DFT results

substitutional S on Si sites at the Σ11 (113)[1-10] symmetric tilt grain boundary of fluorite-type CoSi2, 0.94 nm² per solute atom by RPBE (remark: not checked against measurements) → segregation energy from a substitutional site in bulk CoSi2 (negative if bound) (most stable site) -0.36 eV
the gas-phase oxidative addition Ru(CH2CHCHCH2)(CO)2 + SiH2Cl2 → Ru(CH2CHCHCH2)(SiH2Cl)Cl(CO)2 by ωB97X-D3(BJ) → Hirshfeld charge on the Ru in the first reactant 0.31 e, Si-Cl distance (reacting bond in the second reactant) 2.04 Å, Si-Cl Mayer bond order (reacting bond in the second reactant) 1.18, Hirshfeld charge on the Si in the second reactant 0.35 e
clean Cu(111) surface versus an a-SiO2 surface with 4.1 OH groups per nm², initial uptake of tetrakis(dimethylamido)hafnium after the inhibitor pivalic acid (100 Pa; a layer with a one-molecule gap in each cell wherever it stays), at 10 Pa precursor by transition-state theory on rev-vdW-DF2//r2SCAN+rVV10 (no better than guessing on published processes) (remark: this method missed its lab check on sticking probabilities; first steps on ideal surfaces, not a film's selectivity; one patch of a glass that a learned potential made; the slab has a lower form; this approach missed its lab check on selectivity; uptake on Cu(111) is rough; uptake on SiO2 is rough) → log10 of the uptake rate on Cu(111) over that on SiO2 (150 °C) -5.6
gas-phase dissociation InMe3(C2H4) → InMe2(C2H4) + CH3 by B2GP-PLYP-D3(BJ)//ωB97X-D3(BJ) (remark: not checked against measurements) → bond dissociation energy at 0 K 2.65 eV
Ti-substituted Hf0.5Zr0.5O2 with the tetragonal P42/nmc structure and an Ti cation fraction of 6.25%, in-plane lattice fixed to the polar phase's (111) plane at -2% biaxial strain, most stable orientation of this phase, one Hf15Zr15Ti2O64 special quasirandom structure by HSE06 on r2SCAN+rVV10 geometries (remark: not checked against measurements; the tetragonal cell is distorted, and is tetragonal only on average) → calculated band gap (counting any defect levels) 5.02 eV
interstitial vanadium inside the layer in free-standing monolayer 2H-MoTe2 by HSE06 (remark: may be a broken-symmetry spin state; such sites, shapes and spins missed their lab check) → net spin moment (charge -2) 1 μB
SiO2 on Si(001) under 1.5% biaxial tension, Si atom (bonded to 3 O at 1.62 to 1.64 Å and 1 Si at 2.42 Å; 1.2 Å from the defect's centre; 3.2 Å into the amorphous SiO2 from the interface) at an O vacancy (charge 0; 2.6 Å into the amorphous SiO2 from the interface) in a stack by r2SCAN ΔSCF on HSE06 geometries (remark: atoms' shifts narrowly missed their lab check; one small model of the interface; the frozen core made Si's shifts 12% too large in test molecules) → core-level Si 2p binding-energy shift (relative to the same atom without the defect) -0.80 eV
SiN:H (Si-rich, amorphous, H content 13 at.%, model Si52N56H16), reaction Si-H + H2O → Si-OH + H2 of one molecule with one Si-H bond, at one 1.48 Å bond picked as typical, with the attacked Si bonded to 1 H, 2 N and 1 Si, and the leaving H to 1 Si by PBE0-D3(BJ) on r2SCAN+rVV10 geometries (remark: barely checked against measurements; the glass is a bond-switching model; probably about 0.2 eV too low, to judge by coupled cluster on molecules) → transition-state energy (relative to the free gas and the empty glass) 1.39 eV, activation barrier (from the molecule's lowest state beside the bond) 1.53 eV